Calculated properties

Ge<sub>26</sub>S<sub>74</sub> glass
functional: r²SCAN+D3
remark: a learned potential made the glass
energy of formation (E<sub>form</sub>): -0.200 eV per atom

amorphous Si oxynitride with 82% N
functional: r²SCAN+rVV10
remark: a learned potential made the glass
gravimetric density: 2.994 g cm⁻³
Young's modulus E: 235 GPa
average coordination number of the cations: 4.02
average bond distance: 1.726 Å
formation energy relative to the pure elements: -1.34 eV per atom

amorphous Zn69W19Ge12 oxide
functional: r²SCAN+rVV10
remark: a learned potential made the glass
gravimetric density: 5.825 g cm⁻³
Young's modulus E: 70.8 GPa
average coordination number of the cations: 4.46
average bond distance: 1.931 Å
formation energy relative to the pure elements: -1.82 eV per atom

41.3Nb<sub>2</sub>O<sub>5</sub>·24La<sub>2</sub>O<sub>3</sub>·34.7HfO<sub>2</sub> glass
functional: r²SCAN+rVV10
remark: a learned potential made the glass
gravimetric density: 6.033 g cm⁻³
Young's modulus E: 85.4 GPa
average coordination number of the cations: 6.44
average bond distance: 2.191 Å
formation energy relative to the pure elements: -3.32 eV per atom